According to DFT-PBEsol, Mn₂IrCo (space group C2/m, #12) (at 7.5 GPa) (remark: not the ground state) has a net magnetization of 0.2 μ_B/atom.
At the DFT-PBE level, CdCrF4 (space group I4/mcm) (+1.5% shear strain between [110] and [001]) shows a net magnetization of 0.7 μ_B/atom.
According to DFT-PBE, gamma-Ni has a net magnetization of 0.6 μ_B/atom. In experiments on it, the saturation moment per atom is 0.6 μB (bulk).
At the DFT-r2SCAN level, RbVF₅ (space group Pmc2₁, #26) shows a net magnetization of 0.0 μ_B/atom.
According to BLYP, Ni2CoAl (space group P3m1) (at 2.5 GPa) has a net magnetization of 0.4 μ_B/atom.
According to DFT-r2SCAN, KMn₂F₆ (space group Imma, #74) has a net magnetization of 1.0 μ_B/atom.
At the DFT (LDA) level, NiClI (space group R3m, #160) (at 4 GPa) shows a net magnetization of 0.3 μ_B/atom.
At the PBE+U level, FeNi₂O₃ (space group P-3m1, #164) (+1.6% biaxial strain in the (10-10) plane) (remark: not the ground state) shows a net magnetization of 1.3 μ_B/atom.